Calculated properties

r2SCAN gives neutral antisite Si on the Pt sublattice (SiPt) (7-fold site) in Zr2Pt3Si4 [P21/c] (36-atom simulation cell) a N(E) within ~0.4 eV of EF of 0.320 states/eV per atom.
PBEsol gives a neutral missing Pd atom (VPd) (site 1 of 4) in BaCa3Pd8 [P3m1] (36-atom simulation cell) a N(E) within ~0.4 eV of EF of 0.405 states/eV per atom.
PET-OMat-S (machine-learned potential) predicts that InGa3As2Sb2 [Cm] has a K0 of 48 GPa.
vdW-DF2 predicts that a two-dimensional (2D) nanosheet of CuZnBi [Cmcm] (2-layer) has a N(E) within ~0.2 eV of EF of 0.320 states/eV per atom.
HSE06 gives the neutral O self-interstitial (O_{i}) in high-pressure hexagonal Li2CO3 (pure-element reservoirs, 36-atom supercell) an E_f of 3.0 eV.
BLYP+D3(BJ) gives P replacing S (PS) in AgCuS [Cmcm] (1/8 substitution) a calculated gap between the highest occupied and lowest unoccupied levels of 0.000 eV.
MS-B86bl predicts that RhCoAl2(110) surface [Fm-3m] (d_slab = 12.3 Å) has a WF of 4.8 eV.
PET-MAD-S 1.6 (machine-learned potential) predicts that a neutral C interstitial defect (C_{i}) in Sr3Ca4Zn [P4/mmm] (pure-element reservoirs, 32-atom supercell) has an E_f of 0.9 eV.